Calculated properties

formula, symmetry, case, functional, remark, result, experimental value
RuFe, -, "(110)-oriented film, approximately 8 Å thick, with Rh on the outermost Ru sites", GGA-PBE, -, work function 4.81 eV, -
Ge2STe(010), "Cm, #8", thickness t = 8.1 Å, MS2, doubtful: it includes the strain energy of another functional's geometry, surface energy 0.29 J/m2, -
SiO2, -, "(100) film, about 8 Å thick, with Se for the outermost O", PBE+D3(BJ), -, density of states within about 0.2 eV of the Fermi level 0.085 states/eV per atom, -
Ni3Fe, -, "(111) film, about 10 Å thick, with Pd for the outermost Ni", LDA (VWN), -, magnetic moment 1.09 μB/atom, -
Zr3TaAl2C2, "P3m1, #156", "substitutional oxygen impurity at the carbon site (next to 6 Zr), 1/8 substitution", GGA-PBEsol, -, substitution energy -3.92 eV, -
GaBAs2, "R3m, #160", -, GGA-PBEsol, -, lattice constant a 3.690 Å; lattice constant c 18.48 Å; density 5.266 g/cm³; mean distance to the nearest neighbour 2.177 Å; shortest distance between two atoms 2.064 Å, -
alpha-Ti, P63/mmc, "(11-20) surface, 4.3 Å film", GGA-PBEsol, -, density of states within about 0.2 eV of the Fermi level 1.863 states/eV per atom, -
α-SnO, P4/nmm, "sheet, 1 layer", PBE+D3(BJ), -, ionization potential 5.40 eV, "SnO (P4/nmm): ionisation energy 4.65 eV (film, p-type, measured in air, photoelectron spectroscopy in air)"
zinc-blende cadmium selenide(110), "F-43m, #216", thickness t = 10.8 Å, HSE06@PBE, -, electron affinity 4.19 eV, "CdSe (hexagonal, P63mc): electron affinity 4.95 eV"
ZnSnO3 (zinc metastannate), "R32, #155", -, r²SCAN+D3(BJ), -, volume 11.3 Å³/atom, -
CoI2 (cobalt(II) iodide), "P-3m1, #164", "nanosheet, 4-layer stack", rev-vdW-DF2, -, magnetic moment 0.33 μB/atom, -
WVS3Te, Pmn21, -, PBE+D3(BJ), -, lattice constant a 3.245 Å; lattice constant b 5.590 Å; lattice constant c 12.37 Å; density 6.788 g/cm³; mean distance to the nearest neighbour 2.419 Å; mean spacing of the layers 6.184 Å, -
PbSi3O8, "C2, #5", "neutral fluorine at an interstitial site, 24 atoms/cell", GGA-PBE, -, net spin moment of the cell 1 μB; largest spin moment on one atom 0.489 μB, -
BAs, P-6m2, "sheet, 2 layers", HSE06@PBE, "doubtful: the k-mesh, or the interpolation on it, may be too coarse", calculated band gap 0.96 eV, "bulk BAs (cubic, F-43m): band gap 1.81 eV"
In4P3Sb, "Amm2, #38", "neutral indium-site vacancy (next to 3 P and 1 Sb), 32 atoms/cell", GGA-PBEsol, -, mean outward shift of the defect site's first shell of neighbours -0.638 Å; largest shift of a host atom 2.267 Å, -
Pb5S4Se, "Immm, #71", -, PET-OMAD-S (machine-learned potential), -, lowest optical phonon at the zone centre (negative if imaginary) 31.23 cm⁻¹, -
WGeSi(001), "C2/m, #12", thickness t = 12.2 Å, GGA-PBE, -, work function 4.81 eV, -
Ga4TeSe3, "P3m1, #156", "neutral selenium-site vacancy (site 1 of 3), 32 atoms/cell", vdW-DF-cx, -, calculated gap between filled and empty levels 0.073 eV, -
4H-cadmium iodide, "P6_3mc, #186", "substitutional selenium impurity at the iodine site (site 1 of 2), 1/16 substitution", PBE+D3(BJ), -, substitution energy 1.94 eV, -
GeSi3(11-20), "P3m1, #156", "hydrogen-terminated film, 5.8 Å thick", GGA-PBEsol, -, distance between the film's outermost nuclei other than H 3.882 Å; shortest distance between two atoms other than H 2.345 Å, -
BiSb3Se2Te4, -, "neutral selenium-site vacancy (next to 2 Bi and 4 Sb) in a sheet, 20 atoms/cell", HSE06@PBE, -, calculated widest gap near the Fermi level 0.564 eV; calculated gap between filled and empty levels 0.564 eV, -
Zr3TaC4, R-3m, "neutral H interstitial, 32-atom cell, from the pure elements", SCAN, doubtful: it includes the strain energy of another functional's geometry, formation energy 0.93 eV, -
β-diplatinum silicide(10-10), -, thickness t = 11.2 Å, r²SCAN, -, work function 5.13 eV, Pt2Si (I4/mmm): work function 5.6 eV
W2MoS6, "Cm, #8", "nanosheet, 2-layer stack", DFT-LDA, -, calculated band gap 1.25 eV, -